## Ti2RuO (space group C2/m)
r2SCAN meta-GGA results
formation energy: -1.7 eV/atom

## AgInS2 (space group I41/amd)
r2SCAN meta-GGA results
ρ_calc: 5.92 g/cm3
ΔE vs. competing phases: 82 meV/atom
cohesive energy of the solid: 3.29 eV/atom
density of states at the Fermi level: 0.17 per eV per atom
experiment: AgInS2 (chalcopyrite, I-42d): density = 5 g/cm³ (X-ray)

## Sr3NiZn2Sb4 (space group P-1)
r2SCAN meta-GGA results
mean atomic volume: 27 Å3/atom

## In5Al7O18 (space group P-31m)
a learned potential, Reuss's bound at 300 K, on a structure that the potential relaxed and DFT didn't results
K_R (300 K, MLIP): 212.6 GPa

## Fe3TaSe5 (space group P3m1)
r2SCAN+rVV10 results
formation energy: -0.4 eV/atom

## Fe4Rh (space group I4/m)
r2SCAN meta-GGA results
ρ_calc: 8.75 g/cm3
ΔE vs. competing phases: 7 meV/atom
cohesive energy of the solid: 4.95 eV/atom
density of states at the Fermi level: 0.44 per eV per atom

## NaSc2Ti2VN6 (space group P-3m1)
DFT (PBEsol) results
shear modulus G: 130 GPa
modulus of elasticity in tension: 320 GPa

## Zn3MoO6 (space group P63/mcm)
r2SCAN meta-GGA results
mean atomic volume: 12 Å3/atom